DFT results

Ta₂C (0001) [P-3m1] on InSe (0001) [P6₃/mmc] by r2SCAN+rVV10 => shortest distance across the interface 2.53 Å, interface dipole potential -0.06 eV
Mg₂Cu/β-Ga₂O₃ (-201) metal-semiconductor junction by DFT (r2SCAN) => specific interfacial energy -5.11 J m-2
ReB2 on Si(111) by r2SCAN with HSE06 band edges (remark: this method failed its lab check) => electron Schottky barrier 0.86 eV, hole Schottky barrier 0.26 eV
YN (100) [Fm-3m]/MoSe₂ (0001) [P6₃/mmc] heterojunction by r2SCAN+rVV10 with HSE06 band edges => valence band lineup (film measured from the substrate) 0.78 eV, conduction band lineup (film measured from the substrate) 0.44 eV